compound; functional; formation energy relative to the atom in crystalline Si [eV]; energy change in the hop [eV]
Si(001)/SiO₂ interface (model A) with Si hopping via O-Si⁴⁺-O around site 12 (θ(Si-O-Si) = 136°, 139°); PET-MAD (a learned potential); 2.71; 2.03